Computed values

compound  space group  case  functional  remark  result
the reaction RuH(PF3)3* → Ru(PF3)3* + H* on Ru(0001)  -  -  harmonic transition-state theory on RPBE//rev-vdW-DF2  -  log10 of the forward rate constant in s⁻¹ at 200 °C 10.6; log10 of the forward rate constant in s⁻¹ at 300 °C 11.0; log10 of the forward rate constant in s⁻¹ at 400 °C 11.2; 300 °C reverse rate constant per site at unit coverages, log10(k/s⁻¹) 9.9
clean Cu(111)  -  inhibitor layer of butanoic acid (bound by nPrCOOH → C4H7O2* + ½ H2), 1.48 nm² supercell, coverage of 0.7 molecules/nm²  r2SCAN+rVV10  -  surface work function 4.56 eV
polar orthorhombic (Pca21) HfO2 with Ce on 6.25% of the cation sites  -  clamped to the polar phase's (111) plane at +2% biaxial strain, in its own lowest orientation, one quasi-random Hf30Ce2O64 cell  DFT-r2SCAN  not checked against measurements  minimum pseudocubic lattice parameter 5.104 Å; second-longest pseudocubic lattice parameter 5.123 Å; longest edge of the pseudocubic cell 5.316 Å
amorphous SiO2 with 4.1×10¹⁴ OH/cm²  -  H2 adsorbed on a full inhibitor layer of acetic acid (bound by AcOH + OH* → C2H3O2* + H2O; 3.4 per nm²), cell footprint 1.45 nm²  r2SCAN+rVV10  this method missed its lab check on layers' densities and losses; one patch of a glass that a learned potential made; the slab has a lower form  molecular adsorption energy, E(surface + molecule) − E(surface) − E(molecule) -0.10 eV
monoclinic ZrO2(010) between TiN(001) electrodes with 5.5 more O per nm²  -  Ti vacancy (in the electrode's outer plane; nearest its centre are Ti at 1.7 Å, O at 2.0 Å and N at 2.2 Å) in a stack  PBEsol on r2SCAN geometries  atoms' shifts narrowly missed their lab check; one small model of the interface; includes a wider rearrangement of the stack; atoms move off their sites  Ti 2p ΔBE due to the defect (initial state, single atom, r = 1.7 Å from the defect centre) 0.08 eV; O 1s ΔBE due to the defect (initial state, single atom, r = 2.0 Å from the defect centre) 0.26 eV; initial-state N 1s BE shift due to the defect for the atom with the lower of 2 distinct values 2.2 Å from its center -0.68 eV; defect-induced ΔE_B(N 1s) (initial state, one atom 2.2 Å from the defect center, higher of 2 distinct values there) -0.57 eV; N 1s ΔBE due to the defect (initial state, single atom, r = 2.3 Å from the defect centre) -0.42 eV; initial-state N 1s BE shift due to the defect for the atom with the lower of 2 distinct values 2.4 Å from its center -0.54 eV
amorphous Al2O3 on amorphous InGaZnO4  -  O atom (bonded to 1 H at 1.00 Å, 1 Sn at 1.97 Å and 1 Zn at 2.03 Å; bonded to the added H and Sn; 0.6 Å into the amorphous InGaZnO4 from the interface) at Sn on Ga's site with added H (charge +2; 0.5 Å into the amorphous InGaZnO4 from the interface) in a stack  DFT-HSE06  one small model of the interface; includes a wider rearrangement of the stack; atoms move off their sites  IAO partial charge on O in the ground state -0.88 e
am-InGaZnO4  -  O atom (bonded to 2 Ga and 1 Zn; 2.85 Å from the defect) at interstitial H (charge -1; as H on metal; nearest metals Ga at 1.9 Å, In at 1.9 Å, Ga at 3.2 Å, Ga at 3.2 Å and Ga at 3.4 Å)  LAK on r2SCAN geometries  such values missed their lab check; a learned potential made the glass; usually not the lowest form at this charge; includes a lasting rearrangement of the glass  ¹⁷O NMR quadrupolar coupling parameter C_Q 4.24 MHz
amorphous In-Ga-Zn-O (In:Ga:Zn = 1:1:2)  -  O atom (bonded to 2 In and 1 Zn; 3.71 Å from the defect) at interstitial H (charge -1; as H on metal; nearest metals Ga at 1.6 Å, Zn at 2.1 Å, Ga at 2.6 Å, Zn at 2.7 Å and Ga at 3.1 Å)  DFT-r2SCAN  such values missed their lab check; a learned potential made the glass; usually not the lowest form at this charge  ¹⁷O NMR quadrupolar coupling parameter C_Q 5.03 MHz; quadrupolar asymmetry parameter η_Q 0.34
zincite (ZnO)  -  Ag_Zn–V_O center, charge -1, atom: Ag with 3 O at 2.36 Å and 3 Zn at 2.55 to 2.56 Å, part of the defect  DFT-r2SCAN  -  ground-state Bader charge of Ag 0.20 e
Al-substituted Pbca ZrO2 (antipolar orthorhombic), Al/(all cations) = 6.25%, compensating O vacancy site fraction = 1.56%  -  epitaxially strained to the (001) plane of the polar phase at -2% biaxial strain, in its own lowest-energy orientation, single Zr30Al2O63 SQS  HSE06 on r2SCAN+rVV10 geometries  not checked against measurements  calculated bandgap energy (counting any defect levels) 5.24 eV
beta-Si3N4  -  S_N, 3-fold Si-coordinated N site, mean distance 1.74 Å, total magnetic moment 1 μB for q = -2 and 0 μB for q = -3, metastable configuration for q = -2  DFT-HSE06  it has rearranged away from the named sites; one charge is never the lowest (negative U); such values missed their lab check  full width at half maximum of the emission band at 0 K for hole capture at charge -3 0.46 eV
(01-12) InF3  -  ligand transfer F* + BCl3 → Cl* + BFCl2, which hands Cl to a top In atom (originally bonded to 6 F), simulation cell with a 1.17 nm² cross-section parallel to the surface  r2SCAN+rVV10  the saddle may be that of another motion  ZPE correction to E_a (from the adsorbed state) 0.00 eV; zero-point correction to the apparent activation barrier, measured from the separated reactants 0.00 eV
gas-phase reaction GeH2(py) → GeH2 + pyridine  -  py: pyridine  PBE0-D3(BJ)  not checked against measurements  bond dissociation enthalpy at 298 K 111.4 kJ/mol; ΔS_rxn at 298 K and 1 bar 136 J/(mol K)
gas-phase reaction Hf(CH3O)(MeCp)2(CH3) → Hf(cyclo[C(CH2)CHCHCHCH])(MeCp)(CH3) + CH3OH  -  -  ωB97M(2)//PBE0-D3(BJ)  not checked against measurements  ΔH_r(T = 298 K) 231.7 kJ/mol
reaction Hacac* → acac* + H* on Sc/Si-terminated ScSi(010) (axes c < a < b)  -  Hacac: acetylacetone (enol), acac: acetylacetonate  rev-vdW-DF2  this method missed its lab check; the program warned about an electronic state  intrinsic activation energy of the surface step, from the adsorbed reactant 0.78 eV; E_a,app (from the gas-phase reactant) -1.97 eV
splitting of surface-bound SiHCl3 into adsorbed SiCl3 and one hydrogen adatom on the silicon-terminated (112) face of tetragonal MoSi2 precovered with 12.1 oxygen atoms per square nanometer  -  1.24 nm² of surface per periodic cell  rev-vdW-DF2  this method missed its lab check on clean surfaces' barriers; the surface itself rearranges; the layer rearranges into a lower form than its reference; the layer has a lower arrangement that the search missed; may include a further rebuilding of the surface; only an estimate, as no saddle converged  reverse reaction barrier with respect to separately adsorbed products 1.29 eV
gas-phase reaction Zr(NEt2)4 + NH3 → Zr(NH2)(NEt2)3 + HNEt2  -  -  PBE0-D3(BJ)  -  absolute value of the TS imaginary frequency 1215 1/cm; internuclear distance of the partially broken N-H bond in the activated complex 1.263 Å; internuclear distance of the partially broken Zr-N bond in the activated complex 2.332 Å; length of the incipient N-H bond at the first-order saddle point 1.321 Å; length of the incipient Zr-N bond at the first-order saddle point 2.337 Å
the reaction Rh(cyclo[C(CH2)CHCHCHCH])* → Rh* + cyclo[C(CH2)CHCHCHCH]* on Rh(111)  -  -  rev-vdW-DF2  the saddle has no imaginary mode on a rigid slab  rhodium-carbon distance in the activated complex (bond being broken) 2.41 Å; net Bader charge of the adsorbate at the transition state -0.21 e; ΔZPE‡ (forward) -0.02 eV
wurtzite Al0.67Sc0.33N doped with Be on 6.25% of cation sites and charge-compensated by vacancies on 2.08% of the N sites  -  fully relaxed, single Al29Sc16Be3N47 SQS  r2SCAN+rVV10  -  density (ρ) 3.315 g/cc; effective polar phonon frequency (⊥ c) 576 1/cm; effective polar phonon frequency along the c axis 487 1/cm
amorphous gallium zinc oxide with an atomic Ga:Zn ratio of 5:1  -  Ga atom (neighbours O at 1.88, 1.90 and 1.90 Å; nearest metal Ga at 2.83 Å; 1.98 Å from the defect) with the most spin in its sphere at an O vacancy (charge +1; the missing O was bonded to 3 Ga; nearest metals Ga at 2.0 Å, Ga at 2.4 Å, Ga at 2.5 Å, Ga at 3.1 Å and Zn at 3.5 Å)  LAK on r2SCAN geometries  not checked against measurements; a learned potential made the glass; the isotropic part lacks core polarization; this form is never the stable one in HSE06  ⁶⁹Ga isotropic hyperfine coupling constant 4013 MHz; principal ⁶⁹Ga hyperfine coupling constant of smallest magnitude 3927 MHz; intermediate-magnitude ⁶⁹Ga A-tensor principal component 3930 MHz; ⁶⁹Ga hyperfine principal value (largest in magnitude) 4181 MHz
InGaZnO4 (R3m) with Al on 25% of the In sites (3.1×10²¹ cm⁻³)  -  crystal with Ga and Zn in separate layers, periodic array of neutral dopants, at the undoped r2SCAN lattice, no spin-orbit coupling  DFT-r2SCAN  not checked against measurements  impurity scattering potential for electrons (rms matrix element times cell volume) at q = 1.12 Å⁻¹ and 2.69 eV from the conduction band edge 18 eV Å³
polar orthorhombic (Pca21) Hf0.5Zr0.5O2 with La on 6.25% of the cation sites, Sc on 6.25% of the cation sites and compensating vacancies on 3.12% of the O sites  -  stress-free, one quasi-random Hf14Zr14La2Sc2O62 cell, single domain, axis 1 the long one and 3 along the polarization as counted from fluorite  DFT (LDA)  not checked against measurements; the polar phase is strongly distorted  stiffness coefficient C11 333 GPa; stiffness coefficient C22 406 GPa; stiffness coefficient C33 402 GPa; stiffness coefficient C23 144 GPa; stiffness coefficient C13 122 GPa; stiffness coefficient C12 141 GPa
bixbyite In2O3  -  H_i, charge +1, C1 symmetry, local vibrational mode: the 2nd highest of 4, a bend or wag of H across its bond to O  DFT-r2SCAN  -  fractional contribution of the defect's hydrogen atom to the kinetic energy of the mode 0.96; angle between ⟨100⟩ and the displacement of the defect H atom 26 °
hexagonal GaN  P6_3mc  Holt-type inversion domain boundary on (10-10), translated along the interface relative to the ideal geometry  PBEsol on r2SCAN geometries  not checked against measurements  fault energy per unit area 3234 mJ/m²
rearranged, initially bare m-HfO2(001) slab with O replaced at an areal density of 8.5 nm⁻² by 2 F per O  -  reaction O(surface) + 2 HF(g) → 2 F(surface) + H2O(g), simulation cell with a 1.05 nm² cross-section parallel to the surface  HSE06//r2SCAN+rVV10  not checked against measurements; a rebuilt layer, which a real surface needn't reach  mean ΔE_rxn from zero up to this coverage -1.85 eV; mean energy change of the reaction on going from 5.7 nm⁻² to this coverage -1.19 eV
clean Mo(110)  -  reaction NMe2* + H* → HNMe2 (ligand's removal by adsorbed hydrogen; following HNMe2 → NMe2* + H*), cell cross-section 1.12 nm² parallel to the surface  RPBE//r2SCAN+rVV10  not checked against measurements; its electronic state is in doubt  energy barrier of the reverse surface reaction, from adsorbed products 1.05 eV
clean Au(111)  -  ordered monolayer of the phosphonic acid C8H19O3P (R-PO(OH)2 → RPO3* + H2, R = octyl)  r2SCAN+rVV10 on rev-vdW-DF2 geometries  this kind of calculation missed its lab check; without the herringbone reconstruction  coverage Γ of lowest E per molecule (tested at 3.43, 3.92 and 4.58) 3.92 molecules/nm²
bare (010) surface of NiSi (space group Pnma, b < a and b < c)  -  Cl atom (in Cl2P; bonded to P) of reacted PCl3 (split into Cl2P (on Ni and Si) and Cl (on Si)), surface coverage 0.89 nm⁻²  r2SCAN+rVV10  the thin slab distorts; the surface is metastable, as it has a lower form; other products may be lower  bonded Cl–P distance 2.06 Å; height relative to the topmost heavy atom of the surface before adsorption 3.3 Å
the transition state of the gas-phase ligand exchange Cu(iPr-amd) + BH3 → CuH + BH2N(C(CH3)(NCH(CH3)2))(CH(CH3)2)  -  singlet path, step 2 of 2; iPr-amd: N,N'-diisopropylacetamidinate  ωB97X-D3(BJ)  -  Cu–N distance (bond broken in the reaction) 1.95 Å; Mayer bond order (MBO) of the Cu–N bond cleaved during the reaction 0.48; B–H distance (bond broken in the reaction) 2.21 Å; Mayer bond order (MBO) of the B–H bond cleaved during the reaction 0.18; r(Cu–H) for the bond made in the reaction 1.51 Å; Mayer bond order of the Cu–H bond formed in the reaction 0.79
hydroxyl-covered anatase TiO2(001) with a terminal OH density of 4.7 × 10¹⁴ cm⁻²  -  -  r2SCAN on r2SCAN+rVV10 geometries  the real surface's full reconstruction is left out  ε_∞,⊥ (thin-slab center, field along the surface normal) 5.6
amorphous In-Ga-Zn-O (In:Ga:Zn = 1:3:2)  -  O atom (bonded to 2 Ga and 1 Zn; 3.65 Å from the defect) at interstitial H (charge -1; as H on metal; nearest metals Ga at 1.5 Å, Zn at 2.6 Å, Ga at 3.0 Å, Ga at 3.0 Å and Ga at 3.1 Å)  DFT-r2SCAN  such values missed their lab check; a learned potential made the glass; usually not the lowest form at this charge  ¹⁷O NMR quadrupolar coupling parameter C_Q 4.36 MHz; quadrupolar asymmetry parameter η_Q 0.85
Mg-substituted wurtzite ZnO (25% of all cation sites) with neighboring c-plane cation layers filled one by one  -  relaxed lattice, Zn36Mg12O48 simulation cell, single ferroelectric domain  DFT-r2SCAN  the same calculation in r2SCAN+rVV10 missed its lab check  piezoelectric coefficient d33 13.2 pm/V; piezoelectric coefficient d31 -6.1 pm/V; piezoelectric coefficient d15 -11.3 pm/V; d33,f piezo coefficient of a clamped thin film (c-axis direction) 6.78 pm/V